First-principles data

[DFT-PBEsol] Nb-Ta-Al compound NbTaAl10 in P312, trigonal (remark: doubtful): density of states within about 0.4 eV of the Fermi level = 0.486 states/eV per atom
[DFT-PBE] Ni4Zn in R-3m: volume = 11.4 Å³ per atom
[DFT-r2SCAN] AgCdPO4 in Cmcm, orthorhombic, -0.5% isotropic strain within the (001) plane: theoretical band gap = 1.47 eV
[PBE+D3(BJ)] WSe3 (tungsten selenide) in P4/mbm, tetragonal, -1.5% isotropic strain within the (001) plane: volume = 32.7 Å³ per atom
[PBEsol+U] CsCl-type AgSc: density of states within about 0.2 eV of the Fermi level = 0.845 states/eV per atom
[DFT-PBE] Nb3W4Mo in Cmm2, -2% biaxial strain in the (001) plane: density of states within about 0.2 eV of the Fermi level = 0.626 states/eV per atom, energy relative to the unstrained cell = 17.97 meV/atom, mean in-plane stress, positive in tension = -8.551 GPa
[MACE-MPA-0 (machine-learned potential)] Fe-Pd-Ni-Pt compound FePdNiPt in P4/mmm, tetragonal: volume = 13.8 Å³ per atom
[DFT-PBEsol] Mn-Fe-Pt-Ni compound MnFe2Pt3Ni6 in Pmm2, orthorhombic, +3.6% biaxial strain in (100), no Poisson relaxation: density of states within about 0.4 eV of the Fermi level = 0.811 states/eV per atom, spin polarisation near the Fermi level = -40.00 %, largest spin moment on one atom = 3.546 μB, energy relative to the unstrained cell = 42.14 meV/atom, mean in-plane stress, positive in tension = 14.81 GPa
[PBE+D3(BJ)] CuSe (copper selenide) in Fm-3m, cubic: density = 7.258 g/cm³, mean distance to the nearest neighbour = 2.536 Å, lattice constant a = 5.071 Å, shortest distance from Cu to another atom = 2.536 Å [experiment: CuSe (P63/mmc): density 5.99 g/cm³ (298 K)]
[r²SCAN+rVV10] GaB3N2As2 in P3m1, trigonal: density of states within about 0.2 eV of the Fermi level = 0.129 states/eV per atom
[rigid-ion Morse (force field)] TiSi2O6 in C2, monoclinic, -0.8% isotropic strain within the (001) plane: energy relative to the unstrained cell = 0.385 meV/atom, mean in-plane stress, positive in tension = -0.554 GPa
[WC] Co-Cu-Pt compound Co3Cu4Pt in P3m1, trigonal, +2.4% isotropic strain within the (0001) plane: density of states within about 0.2 eV of the Fermi level = 0.662 states/eV per atom, spin polarisation near the Fermi level = -49.44 %, largest spin moment on one atom = 1.661 μB